Calculated properties

Crystal; Symmetry; Case; Theory; Remark; Result
(11-20)-oriented SnCdPb2Te4 surface; R3m; 6.7 Å slab; HISS; -; conduction band minimum below the vacuum level 4.29 eV
SbAsTe3; Pnma; I replacing Te (ITe) (next to 1 As and 2 Sb), 1 out of 24; vdW-DF; doubtful: it includes the strain energy of another functional's geometry; ΔE_sub -0.46 eV
AlCd3Pt4; Fmmm; -; HSE06; -; theoretical Eg 0.00 eV
LiH2OCl; Pmma; Se replacing Cl (SeCl), 1 out of 8; PBEsol+SOC; -; "total spin moment per cell 0.951 Bohr magnetons; maximum spin magnetic moment on a single atom 0.458 Bohr magnetons; maximum absolute site-resolved orbital moment m_orb 0.115 Bohr magnetons"
(010)-oriented Al6Co5Ir surface; Cmmm; 6.1 Å slab; r²SCAN; -; density of states within about 0.2 eV of the Fermi energy 0.713 states/eV per atom
Cd4SSeTe2; Amm2; neutral Te-on-S antisite, 32-atom cell; r²SCAN; -; "mean radial shift ⟨Δr⟩ of the defect's first neighbours (negative if inward) 0.221 Å; largest atomic shift in the host crystal 0.242 Å"
Ga5AgCa2; P21/m; -; PBEsol; -; "lattice parameter along the a axis 4.234 Å; unit cell dimension b 9.122 Å; c-axis length 8.592 Å"
wurtzite cadmium(II) selenide; P63mc; Nb replacing Cd (NbCd), 25% Nb doping; GAM; doubtful: the moment doesn't fit the electron count, so bands are partly filled on this k-mesh; "total spin moment per cell 2.831 Bohr magnetons; maximum spin magnetic moment on a single atom 1.981 Bohr magnetons"